Calculated properties

HSE06 gives the neutral vacancy (site 1 of 2) in 4H-germanium (P63/mmc, hexagonal) (32 atoms per supercell) (remark: doubtful: the moment doesn't fit the electron count, so bands are partly filled on this k-mesh) a calculated gap between filled and empty levels of 0.000 eV, a net spin moment of the cell of 1 μB and a largest spin moment on one atom of 0.151 μB.
PBEsol predicts that KZn4As3 (P4/mmm) has a calculated gap between filled and empty levels of 0.000 eV.
PBEsol gives a neutral vacancy on the Ge sublattice in antifluorite dimagnesium germanide (24 atoms per supercell) (remark: doubtful: the moment doesn't fit the electron count, so bands are partly filled on this k-mesh) a calculated gap between filled and empty levels of 0.000 eV.
optB88-vdW predicts that orthorhombic Cd2GaP4Ta (Pmm2, orthorhombic) has a calculated gap between filled and empty levels of 0.106 eV.
PBEsol predicts that Bi on the Pb site (site 2 of 2) in tetragonal Pb4S5Sn (I4/mmm, tetragonal) (12.5% Bi substitution) has a calculated gap between filled and empty levels of 0.000 eV.
GFN1-xTB (tight binding) gives a neutral Ge vacancy (site 2 of 6) in SnGe6Si (P3m1) (32-atom cell) a calculated gap between filled and empty levels of 0.000 eV.
PBEsol gives Sn on the In site in delafossite silver indium oxide (1 out of 7) a calculated gap between filled and empty levels of 0.000 eV.
PBEsol gives orthorhombic As3In4P (Pmm2, orthorhombic) a calculated gap between filled and empty levels of 0.000 eV.